Calculated properties

formula & space group & case & functional & result & observed \\
\hline
CaLuInO4 & Imma & - & r2SCAN & density 6.38 g/cm³; energy above competing phases 46 meV/atom; cohesive energy 5.81 eV/atom & - \\
rock-salt sodium hydride & - & - & r2SCAN & density 1.46 g/cm³; energy above competing phases -298 meV/atom; cohesive energy 2.00 eV/atom & density 1.38 g/cm³ (rock salt, direct determination), cohesive energy 1.98 eV per atom \\
Mg2Zr5C3N3 & R3m & - & r2SCAN & density 5.59 g/cm³; cohesive energy 6.56 eV/atom; states at Fermi level 0.183 per eV per atom & - \\
β-barium hexafluorozirconate & - & - & r2SCAN & density 4.74 g/cm³; energy above competing phases 9 meV/atom; cohesive energy 5.79 eV/atom & - \\
YAcUO6 & P3m1 & - & r2SCAN & density 8.49 g/cm³; energy above competing phases 36 meV/atom; cohesive energy 7.00 eV/atom & - \\
Pt2Pb & I4/mmm & - & r2SCAN+rVV10 & density 16.27 g/cm³; energy above competing phases 148 meV/atom; cohesive energy 5.16 eV/atom; states at Fermi level 0.40 per eV per atom & - \\
TaReO6 & P-1 & treated as non-magnetic & r2SCAN+rVV10 & density 7.48 g/cm³; cohesive energy 6.47 eV/atom & - \\
Ba3PbN & Pm-3m & - & r2SCAN+rVV10 & density 6.27 g/cm³; energy above competing phases 57 meV/atom; cohesive energy 3.63 eV/atom; states at Fermi level 1.05 per eV per atom & - \\